DFT-r2SCAN run on La8Sn2Si in C2/m, 119Sn Mössbauer parameters finished: Sn isomer shift δ (vs. CaSnO3 or SnO2) = 1.83 mm/s, quadrupole splitting ΔE_Q of Sn = 0.52 mm/s, V_zz at the Sn nucleus = -5.79 ×10²¹ V/m², Sn quadrupolar asymmetry parameter η_Q = 0.71
r²SCAN+rVV10 run on Rb2SnTe2Se in P-1, 119Sn Mössbauer spectrum finished: Sn isomer shift δ (vs. CaSnO3 or SnO2) = 1.65 mm/s, quadrupole splitting ΔE_Q of Sn = 1.04 mm/s, V_zz at the Sn nucleus = -11.2 ×10²¹ V/m², Sn quadrupolar asymmetry parameter η_Q = 0.90
DFT-r2SCAN run on Au8Ga2Sn in C2/m, 119Sn Mössbauer parameters finished: Sn isomer shift δ (vs. CaSnO3 or SnO2) = 2.24 mm/s, quadrupole splitting ΔE_Q of Sn = -1.00 mm/s, V_zz at the Sn nucleus = 11.6 ×10²¹ V/m², Sn quadrupolar asymmetry parameter η_Q = 0.53
DFT-r2SCAN run on Ca2In3Sn in Pmm2, 119Sn Mössbauer parameters finished: Sn isomer shift δ (vs. CaSnO3 or SnO2) = 2.15 mm/s, quadrupole splitting ΔE_Q of Sn = -0.43 mm/s, V_zz at the Sn nucleus = 5.15 ×10²¹ V/m², Sn quadrupolar asymmetry parameter η_Q = 0.13
DFT-r2SCAN run on V6SnAs in Pm-3, 119Sn Mössbauer parameters finished: Sn isomer shift δ (vs. CaSnO3 or SnO2) = 1.43 mm/s, quadrupole splitting ΔE_Q of Sn = 0.00 mm/s
DFT-r2SCAN run on YNi2Sn2 in I4/mmm, 119Sn Mössbauer parameters finished: Sn isomer shift δ (vs. CaSnO3 or SnO2) = 1.68 mm/s, quadrupole splitting ΔE_Q of Sn = -1.00 mm/s, V_zz at the Sn nucleus = 12.1 ×10²¹ V/m², Sn quadrupolar asymmetry parameter η_Q = 0.00
r²SCAN+rVV10 run on KAcSnBr6 in P42nm, 119Sn Mössbauer parameters finished: Sn isomer shift δ (vs. CaSnO3 or SnO2) = 4.24 mm/s, quadrupole splitting ΔE_Q of Sn = 0.10 mm/s, V_zz at the Sn nucleus = -1.21 ×10²¹ V/m², Sn quadrupolar asymmetry parameter η_Q = 0.03
DFT-r2SCAN run on BaSn2F10 in C2/c, 119Sn Mössbauer parameters finished: Sn isomer shift δ (vs. CaSnO3 or SnO2) = -0.26 mm/s, quadrupole splitting ΔE_Q of Sn = 0.75 mm/s, V_zz at the Sn nucleus = -8.36 ×10²¹ V/m², Sn quadrupolar asymmetry parameter η_Q = 0.73
DFT-r2SCAN run on Ta5GaAlSn in Fmmm, 119Sn Mössbauer parameters finished: Sn isomer shift δ (vs. CaSnO3 or SnO2) = 1.46 mm/s, quadrupole splitting ΔE_Q of Sn = -0.84 mm/s, V_zz at the Sn nucleus = 9.80 ×10²¹ V/m², Sn quadrupolar asymmetry parameter η_Q = 0.44
r²SCAN+rVV10 run on C18H48Si4Sn in R3, 119Sn Mössbauer parameters finished: Sn isomer shift δ (vs. CaSnO3 or SnO2) = 1.54 mm/s, quadrupole splitting ΔE_Q of Sn = 0.17 mm/s, V_zz at the Sn nucleus = -2.03 ×10²¹ V/m², Sn quadrupolar asymmetry parameter η_Q = 0.00
DFT-r2SCAN run on ScRhPtSn in F-43m, 119Sn Mössbauer parameters finished: Sn isomer shift δ (vs. CaSnO3 or SnO2) = 1.29 mm/s, quadrupole splitting ΔE_Q of Sn = 0.00 mm/s
r²SCAN+rVV10 run on PbSn2Se3 in P-3m1, 119Sn Mössbauer parameters finished: Sn isomer shift δ (vs. CaSnO3 or SnO2) = 3.73 mm/s, quadrupole splitting ΔE_Q of Sn = -0.01 mm/s, V_zz at the Sn nucleus = 0.166 ×10²¹ V/m², Sn quadrupolar asymmetry parameter η_Q = 0.00